Task: estimate the r2SCAN+rVV10 shifted to the HSE06 gap result for Cs6H3Br2Cl [C2/m].
Answer: long-wavelength refractive index 1.65, electronic dielectric constant 2.71, 589 nm refractive index 1.68, long-wavelength refractive-index anisotropy 0.008, birefringence Δn at 589 nm 0.010 and Abbe's number 27